DFT results

| Formula | Space group | Case | measured | Theory | Remark | Result |
|---|---|---|---|---|---|---|
| orthorhombic magnesium tantalate | Pbcn, #60 | Mgᵢ | - | r2SCAN with HSE06 band edges | further charges may be stable | N_unpaired (q = +2) 0.00; N_unpaired (q = +1) 1; N_unpaired (q = 0) 2 |
| (001) triclinic ordered Ge₀.₃₁₂₅Si₀.₆₈₇₅ surface | P1, #1 | top layer Ge, then Si, Ge and Ge and, on the other side, top layer Si, then Ge, Si and Ge | - | r²SCAN | - | avg. surface energy γs 1.48 J/m^2; average isotropic surface stress (positive = tensile) 1.7 N/m |
| tetragonal Ag1 Al1 Mg2 Te4 | I4̄2m, #121 | vanadium atom occupying a Mg lattice site | - | r2SCAN+rVV10 with HSE06 band edges | further charges may be stable | zero-phonon line (ZPL) for electron capture at q = +1 1.68 eV; Franck–Condon relaxation energy on electron trapping by the +1 charge state 0.27 eV; mean energy of the phonons coupled to electron capture by a center of charge +1 22 meV; lower bound on the electron–phonon coupling strength (Huang–Rhys S) for electron capture at defect charge +1 12.2; classical NMP barrier (e⁻ capture, initial charge state +1) 1.85 eV; luminescence peak if a centre of charge +1 captures an electron radiatively 1.41 eV |
| Mg7NiO8 | P4/mmm | (001) surface, ending in Mg2O2 over MgNiO2, from the bulk band edges | - | r2SCAN+U | - | ionization potential 5.07 eV |
| (001) tetragonal Ba2 Cr1 F1 O3 surface | P4/nmm, #129 | top layer F, then Ba, from the bulk band edges | - | r2SCAN+U | - | ionization potential 2.16 eV |
| RhInGa (Ga fraction 0.5) | Pm3̄m, #221 | randomly mixed alloy | - | r²SCAN | The cell didn't keep the structure that is given, since it was strained by 4%, so its values are those of a distorted form | mixing energy 39.7 meV/atom; interaction parameter Ω 0.318 eV per shared site; mass per unit volume 10.77 g/cm^3; V/V_Vegard − 1 1.0 % |
| Al8O5(BO4)(BO3)3 | C2/m | (101) surface, ending in 2 O over O, half a plane of Al2O2B4, Al and 2 O, from the bulk band edges | - | HSE06 | - | electron affinity 2.74 eV |
| monoclinic IGZO | P2/m, #10 | Li(Zn)–V(Ga) pair, ordered alloy phase | - | r²SCAN | Li_Zn–v_Ga(-3) can rearrange into a lower defect; Li_Zn–v_Ga(-4) can rearrange into a lower defect; Li_Zn–v_Ga(-4) may not be converged; Li_Zn–v_Ga can rearrange into a lower defect | (3-/4-) defect level above the top of the valence band 1.53 eV |
| Zn2SiO4 | I-42d | neutral O vacancy, O-rich | - | r²SCAN | - | defect formation enthalpy ΔHf 5.37 eV |
| (101) orthorhombic manganese phosphide surface | - | top layer P, then P and 2 Mn | - | r²SCAN | - | surface energy 1.19 J/m^2 |
| (100) sphalerite-type cadmium selenide surface | - | top layer half a plane of Cd, then Se, from the bulk band edges | CdSe (P63mc): electron affinity = 4.95 eV (approximate value) | r2SCAN+rVV10 | - | electron affinity 4.65 eV |
| In4As3P | P-43m | interstitial H | - | DD-RSH-CAM | - | (+/0) defect level above the top of the valence band 0.71 eV; donor ionization energy (+/0) 0.00 eV |
| orthorhombic Cd2 Mg1 S1 Se2 | Cmc2₁, #36 | N(S), growth conditions giving the lowest defect formation energy | - | r2SCAN+rVV10 with HSE06 band edges | further charges may be stable | formation energy (EF = Eg/2) 2.13 eV |
| (011̄2) rhombohedral O8 Pb1 Rb2 Se2 surface | R3̄m, #166 | top layer O, then Rb, from the bulk band edges | - | HSE06 | - | electron affinity 1.86 eV |
| (210) cubic Na1 Pr1 Te2 surface | Fd3̄m, #227 | top layer Na1 Pr1 Te2, then Na1 Pr1 Te2, from the bulk band edges | - | r2SCAN+rVV10 | 4f levels left out | ionization potential 5.03 eV |
| (100) orthorhombic Cr1 Ni1 P1 surface | Pnma, #62 | top layer Cr, then Ni | - | r²SCAN | - | perpendicular relaxation of the outermost chromium atoms away from the slab's central plane -0.17 Å |
| 3C-silicon carbide | F4̄3m, #216 | vacancy-mediated S diffusion on the Si sublattice, q=0, unpaired electrons: 2 | - | HSE06 | - | 3D migration energy barrier Em 4.73 eV; energy of the highest saddle point for an impurity jump 1.33 eV |
| ScNiP | Pnma | (210) surface, ending in P over Sc | - | r²SCAN | - | perpendicular relaxation of the outermost phosphorus atoms away from the slab's central plane -0.01 Å |
| (001) orthorhombic Co1 Si1 Ti1 surface | Pnma, #62 | top layer Co, then Si | - | r²SCAN | - | surface energy 2.73 J/m^2 |
| M'-YTaO4 | P2/c | neutral Ta vacancy, Ta-rich | - | r²SCAN | - | defect formation enthalpy ΔHf 14.83 eV |
| (101̄) monoclinic strontium selenite surface | P2₁/m, #11 | top layer Se, then 2 O, from the bulk band edges | - | HSE06 | - | ionization potential 6.76 eV |
| (100) L21 Ni₂MnGa surface | - | top layer half a plane of MnGa, then 2 Ni | - | r²SCAN | - | surface energy 2.16 J/m^2 |
| triclinic CdCON₂H₄Cl₂ | P1̄, #2 | V(O), reservoirs: phases into which the host would decompose | - | r2SCAN+rVV10 with HSE06 band edges | further charges may be stable | formation energy (EF = Eg/2) 1.37 eV |
| Cu2GaBS4 | I-4 | (101) surface, ending in Cu over S, from the bulk band edges | - | HSE06 | - | electron affinity 2.79 eV |